- Ta4N5, (100) film, about 14 Å thick: optPBE-vdW WF 3.38 eV
- triclinic Li2TlMnBr6 (#2), (1 0 0) surface plane, t_film = 20.8 Å: r2SCAN WF 6.14 eV
- orthorhombic CaAs2 (#62), (0 0 1) surface plane, t_film = 20.7 Å: r2SCAN+D3(BJ)+SOC WF 3.46 eV
- monoclinic PtPd3Ag2 (#11), (0 0 1) surface plane, t_film = 8.4 Å: vdW-DF-C09 WF 4.85 eV
- tetragonal SrZrPt2 (#123), (1 1 0) surface plane, t_film = 9.6 Å: PBEsol WF 3.05 eV
- Sc3PdO, (100)-oriented film, around 9 Å in thickness, indices relative to the ordered structure's axes, outermost Sc exchanged for Bi: PBEsol WF 4.07 eV
- MgScHf, (100)-oriented film, film thickness ~8 Å: PBEsol WF 3.33 eV
- tetragonal SrMg4Ag2 (#136), (0 0 1) surface plane, t_film = 6.8 Å: PBEsol WF 3.39 eV